pristine TiN(100), surface Ti atom (bonded to 5 N, and to C of the adsorbate; 0.1 Å below the adsorbate-free surface's top heavy atom) beside intact adsorbed MgCp2, areal coverage of 0.86 per square nanometer by r2SCAN on r2SCAN+rVV10 geometries (remark: partly dissociated, with a bond stretched by over 18%) -> atoms-in-molecules (AIM) charge on Ti in the ground state 1.83 e, Bader atomic charge q(Ti) in the core-hole final state, hole charge counted 1.45 e
a Ge dangling bond (backed by three Si) near the interface of SiO2 on relaxed Si0.75Ge0.25(001), 0.5 Å into the Si0.75Ge0.25 from interface 2, total charge 0, reaction: Ge• + H2O → Ge-OH + H by RPBE (remark: one path at one site in one model; the released atom ends up bonded, not free; an end point may not be fully relaxed; the products have a lower arrangement; not checked against measurements) -> reverse barrier 0.48 eV, energy difference between final and initial states, E_f − Ei 1.40 eV
GaN, Ce replacing Ga, +1 charge state, 1 × 10²⁰ defects per cm³, excluding scattering by free carriers, isotropic average by HSE06 (partly with r2SCAN force constants) + T-matrix and Boltzmann transport (remark: the same calculation in r2SCAN missed its lab check on dopants that give free carriers; the defect's scattering is probably a little low) -> lattice thermal conductivity at 300 K with a boundary scattering length of 20 nm 16.4 W/m-K, lattice thermal conductivity at 300 K with a boundary scattering length of 100 nm 34.4 W/m-K, lattice thermal conductivity at 300 K with a boundary scattering length of 1000 nm 56.9 W/m-K
orthorhombic N2OSi2 [Cmc2_1], Sb replacing Si, overall spin moment 1 μB when the defect charge is -2, 0 μB when it is -3, metastable arrangement when it is -3 by DD-r2SCAN + one-dimensional multiphonon theory with HSE06 coupling (remark: one charge is never the lowest (negative U); the same atoms are lower as another defect; the repulsion is overstated; depends on where the coupling is taken; such values missed their lab check badly, and real capture can be far faster) -> electron capture cross-section σn at 300 K via direct multiphonon emission, defect charge q = -2 before capture 7.5e-21 cm²